First-principles data

Crystal; Symmetry; System; Theory; Remark; Result
amorphous InGaZnO4 of low density (5.53 g/cm³); -; O atom (bonded to 3 Ga at 1.85 to 1.92 Å), defect-free, quenched sample 8; HSE06 on r²SCAN geometries; "such values missed their lab check; a learned potential made the glass"; quadrupole coupling C_Q of ¹⁷O 5.55 MHz
methylated amorphous SiO2 as a model for SiOCH, with 2.8 Si–CH3 nm⁻² and 1.4 OH nm⁻²; -; reaction O-H* + Si(OH)(OtBu)3 → O-Si(OH)(OtBu)2* + tBuOH (Si(OH)(OtBu)3 = tris(tert-butoxy)(hydroxy)silane), 1.45 nm² supercell; r²SCAN+rVV10; "one patch of a glass that a learned potential made; the slab may have a lower form"; length of the new Si-O bond in the product 1.64 Å
cyclo[C(C)CCHCHCH]* → CCHCHCHCC* on Ru(0001); -; -; r²SCAN+rVV10//rev-vdW-DF2; not checked against measurements; reaction energy (each species adsorbed separately) -0.51 eV
amorphous HfO2 with 6.7 OH per nm²; -; "reaction O-H* + HfCp(NMe2)3 → O-Hf(C5H5)(NMe2)2* + HNMe2 (HfCp(NMe2)3 = (cyclopentadienyl)tris(dimethylamido)hafnium) at a full inhibitor layer of methanethiol (bound by MeSH + OH* → CH3S* + H2O; 3.3 per nm²), 1.19 nm² cell"; r²SCAN+rVV10; "a spectator ligand has slipped on or left its metal; one patch of a glass that a learned potential made"; "Bader charge of the reacting H atom at the transition state 0.58 e; Bader charge of the reacting Hf atom at the transition state 2.40 e; Bader charge of the reacting N atom at the transition state -1.23 e"
the reaction MoH((CH3)3CN)2Cl* + H* → Mo((CH3)3CN)2Cl* + H2* on Mo(110); -; -; optB88-vdW//rev-vdW-DF2; "this method puts whole depositions too far uphill; a ligand is bound by another atom than usual"; reaction energy (each species adsorbed separately) 1.32 eV
Hf7P4; C2/m; -; r²SCAN+rVV10//rev-vdW-DF2; only collinear orders in a small cell were searched; "net magnetic moment per formula unit 0.43 μB; largest atomic moment 0.10 μB"
Ga2O3 in the amorphous state; -; "O atom (bonded to 3 Ga; 3.48 Å from the defect) at interstitial H (charge -1; as H on metal; nearest metals Ga at 1.6 Å, Ga at 2.5 Å, Ga at 2.6 Å, Ga at 2.8 Å and Ga at 3.7 Å)"; r2SCAN; "not checked against measurements; a learned potential made the glass; usually not the lowest form at this charge; includes a lasting rearrangement of the glass; without the cell's charged background, about 0.2 eV higher per unit of positive charge; with the core hole its sign may differ"; "initial-state O 1s binding-energy shift (relative to its element's mean in the defect-free film) -0.06 eV; initial-state O 1s binding-energy shift (relative to the same atom without the defect) -0.48 eV"
reaction Rh(CH2CHCCH2)(Cp)* → Rh(Cp)* + CH2CHCCH2* on Rh(111); -; -; rev-vdW-DF2; -; "Rh-C distance in the transition state (breaking bond) 2.56 Å; magnitude of the transition state's imaginary frequency (rigid slab) 78 cm-1; net Bader charge on the adsorbate in the transition state -0.02 e; zero-point correction to the forward barrier -0.02 eV"
silicon (100)-(2×1) with a single chlorine on each dimer atom; -; "etch step (*Ge)(*Si)SiCl2 + HCl(g) → (*Si)SiCl3 + *GeH (HCl breaking the Si-Ge back bond; once the site has reacted with 1 Cl2; Ge in place of one of the site's Si neighbours), 1.18 nm² surface cell"; HSE06-D3(BJ)//r²SCAN+rVV10; "not checked against measurements; includes the strain of a crowded layer"; "adsorption energy before reaction (negative if bound) -0.14 eV; reaction energy (from the separated reactants to the product) -0.86 eV"
reaction Al(CH3CH(CH2)CH3)2(acac)* → Al(CH3CH(CH2)CH3)(acac)* + CH3CH(CH2)CH3* on Al-terminated θ-CuAl2(001); -; acac: acetylacetonate; RPBE//rev-vdW-DF2; the saddle has no imaginary mode on a rigid slab; "activation barrier from the adsorbed reactant 0.79 eV; energy of the transition state relative to the gas-phase reactant 0.88 eV"
CuO(iPr-amd) adsorbed on Cu(111); -; iPr-amd: N,N'-diisopropylacetamidinate; r²SCAN+rVV10//rev-vdW-DF2; the same calculation in rev-vdW-DF2 missed its lab check; formation energy (against Cu(s), CH4(g), NH3(g), H2O(g) and H2(g)) 7.27 eV
zinc-blende GeSi; F-43m; Sr on Si's site; DD-RSH-CAM; "not converged with the cell's size; a charge may not be stable"; zero phonon line (hole capture at charge -1) 0.59 eV